First-principles data

DFT (PBEsol) gives an individual Ti adatom on Rh(111) at +1.5% (tensile) in-plane biaxial strain a closest Rh separation at the diffusion saddle point (lowest-barrier hop) of 2.19 Å, a height above the topmost atom of the clean surface at the saddle point of the lowest-barrier hop of 1.65 Å, a QTAIM (Bader) charge at the saddle point of the lowest-barrier hop of 1.14 e and an abs(ms) of the adatom from Hirshfeld partitioning, saddle point of the lowest-barrier hop of 0.00 μB.